First-principles data

compound	space group	case	theory	remark	surface formation energy [J/m2]	experimental value
NiAgCu2 (100) surface	I-4m2	3.7 Å slab	PBEsol	-	1.60	-
chalcopyrite AgGaS2	I-42d	(110) surface, 8.0 Å film	PBEsol	-	0.42	-
Al2AsSb (11-20) surface	R3m	12.7 Å slab	TPSS	-	0.55	-
hexagonal cadmium telluride (11-20) surface	-	11.5 Å slab	MACE-MPA-0 (machine-learned potential)	-	0.15	-
SrCu2Ga (11-20) surface	R-3m	4.2 Å slab	r2SCAN	doubtful: it includes the strain energy of another functional's geometry	1.00	-
TiGeSi (010) surface	Fdd2	10.7 Å slab	PET-MAD-S 1.6 (machine-learned potential)	-	1.73	-
TaGeSi	P3212	(0001) surface, 11.2 Å film	r2SCAN	doubtful: it includes the strain energy of another functional's geometry	2.18	-
In3Al2As2Sb3 (100) surface	Imm2	6.7 Å slab	PBE	-	0.47	-
Cu3Au-type Pd3Sn (111) surface	-	6.9 Å slab	CHGNet 0.3.0 (machine-learned potential)	-	0.65	-
PbCl2-type barium iodide (001) surface	-	5.4 Å slab	rSCAN	doubtful: it includes the strain energy of another functional's geometry	0.07	-
β-mercury sulfide (110) surface	-	4.2 Å slab	r2SCAN	-	0.18	-
body-centered cubic potassium (110) surface	-	14.9 Å slab	PBEsol	doubtful: it includes the strain energy of another functional's geometry	0.12	K (Im-3m): mean surface energy = 0.12 J/m²